DFT results

Task: estimate the ωB97M-V//r2SCAN+rVV10 result for AlMe3 adsorbed on amorphous SiO2 with 4.1 OH per nm² (0.69 intact molecules per nm²) (remark: the same calculation in r2SCAN+rVV10 missed its lab check; one small patch, and a learned potential made the glass; the surface is metastable, as it has a lower form; at best metastable, as a reacted form is lower in r2SCAN+rVV10).
Answer: adsorption energy with respect to half a free trimethylaluminum dimer -0.60 eV

Q: What does LAK on r2SCAN geometries give for an In atom (bonded to 5 O; to 6 O without the defect; 2.98 Å from the defect) at interstitial H (charge -1; as a hydroxyl; nearest metals Zn at 2.3 Å, Zn at 2.5 Å, Zn at 2.7 Å, In at 2.7 Å and In at 2.8 Å) in amorphous In-Ga-Zn-O (In:Ga:Zn = 4:2:3) (remark: such values missed their lab check, which had only other elements; a learned potential made the glass; it may ionize in a larger cell; metals trap two of the electrons, and in HSE06 such forms are almost never as stable as charge +1)?
A: The ¹¹⁵In NMR quadrupolar coupling parameter C_Q is 271 MHz.

Q: What does LDA on r2SCAN+rVV10 geometries give for Y substituting for Hf at the 180° domain wall on (010) in ferroelectric orthorhombic (Pca2_1) Hf₀.₅Zr₀.₅O₂ (with the tetragonal pattern reversed and the polar layers in register, which is locally Pbca, cations ordered in planes that alternate along c, at +1% biaxial strain across the polar axis, charge -1, defect at (0, 0, 0) of the non-polar parent's cell, one defect per 53 Å² of wall) (remark: not checked against measurements; uncorrected for its images' field, which can attract the wall)?
A: The Eb to the domain wall (positive if attractive) is 0.041 eV and the defect energy offset between the two domains, magnitude is 0.000 eV.

Task: estimate the HSE06 + Boltzmann transport with a constant mean free path result for SrIr2B2 (Fddd) (r2SCAN structure, axes a < b < c) (remark: the same calculation in r2SCAN missed its lab check; the mean Hall coefficient's sign depends on the scattering that is assumed; so anisotropic that a polycrystal's value can lie far from the mean).
Answer: ordinary Hall coefficient R0 at 295 K in a weak field parallel to a (negative for electron-like carriers) 28.3 ×10⁻¹⁰ m³/C, ordinary Hall coefficient R0 at 295 K in a weak field parallel to b (negative for electron-like carriers) 10.1 ×10⁻¹⁰ m³/C, ordinary Hall resistivity per unit field ρH/B at 295 K for weak B along c (negative for electron-like conduction) -16.7 ×10⁻¹⁰ m³/C and 295 K ordinary Hall coeff. (low field, avg. over directions, − for electrons, + for holes) 7.25 ×10⁻¹⁰ m³/C

Task: estimate the rev-vdW-DF2 result for breakdown of RuO(C₆H₆) already adsorbed on ruthenium (101̄5) into RuO* and C₆H₆* (remark: this method puts whole depositions too far uphill; a bond is so stretched that an adsorbate may be little more than its pieces).
Answer: reaction energy with each species adsorbed separately -0.35 eV

Task: estimate the r2SCAN with semicore states result for an O atom (bonded to 2 Ga and 1 Zn at 1.83 to 2.04 Å) in amorphous Ga-Zn mixed oxide with a molar Ga-to-Zn ratio of 5:1 (no defects, quench #2) (remark: such values missed their lab check; a learned potential made the glass; the sign means little, as η is near 1).
Answer: ¹⁷O quadrupolar coupling constant C_Q -4.89 MHz

Q: What does HSE06-D3(BJ)//r2SCAN+rVV10 give for the reaction Al(CH3)3(g) + H* → Al(CH3)2* + CH4(g) (exchange with a surface group; the molecule's C atom bonds to the surface group's H atom, and the rest of the molecule stays on the surface) at a surface N adatom on H-covered GaN(0001) with a 2×2 N-adatom reconstruction (1.05 nm² surface cell) (remark: not checked against measurements; a lower path may exist)?
A: The barrier height referenced to the adsorbed state is 1.00 eV, the ETS relative to separated reactants is -0.19 eV, the activation energy of the reverse reaction starting from the adsorbed products is 1.46 eV and the Ea,overall incl. desorption (largest energy increase from any state to a later one) is 1.00 eV.

Q: What does PBE0-D3(BJ)/SMD//B3LYP-D4 with no outer waters and a literature proton hydration energy give for the deprotonation of [GaCl₃(H₂O)] to [GaCl₃(OH)]⁻ and H⁺ in aqueous solution (remark: the same calculation in ωB97M-V/SMD missed its lab check; the method's mean absolute error on like measurements is 4.1 log units)?
A: The pKa value at 25 °C is -1.4.

Task: estimate the rev-vdW-DF2 result for gaseous CuC8H17N2O, the monomer of Cu2(C8H17N2O)2 (C8H17N2O has SMILES COC(=NC(C)C)[N-]C(C)C) (from the crystal with space group P-1, 4 formula units per primitive cell).
Answer: magnitude of the molecular dipole 1.17 D

Q: What does HSE06 on r2SCAN+rVV10 geometries give for the planar-constrained layered hexagonal phase of ZnO with magnesium occupying entire c-axis columns at a cation fraction of 25% (Zn₃₆Mg₁₂O₄₈ periodic cell, no epitaxial constraint, relaxed lattice) (remark: not checked against measurements)?
A: The energy relative to the wurtzite phase is 86.9 meV per formula unit.

Task: estimate the r2SCAN+rVV10 result for a freestanding HfO₂ membrane with (001) faces and 6 cation layers, derived from the polar oIII polymorph (Pca2_1) (polar axis along c, 3 H₂O adsorbed on each surface and 1 H⁺ transferred from the positive to the negative surface per 26 Å² cell) (remark: not checked against measurements).
Answer: avg. O bond length (O CN = 3, negative polar face) 2.10 Å, avg. O Bader charge (bound to 3 cations, negative polar face) -1.32 e, mean bond distance of OH with 1 neighboring cation at the surface with negative polarization charge 2.14 Å, mean q_Bader of OH bound to 1 cation (P− surface) -0.68 e, average cation–OH bond length for 2-fold coordinated OH on the negative polar surface 2.15 Å and mean Bader charge of μ_2-OH on the face at the negative end of the polarization -0.67 e

Task: estimate the rev-vdW-DF2 result for CH₃O* on the Si-terminated RhSi(011) surface (MnP structure type, axes b < a < c) (remark: this method missed its lab check).
Answer: formation energy relative to CH₄(g), H₂O(g) and H₂(g) -0.18 eV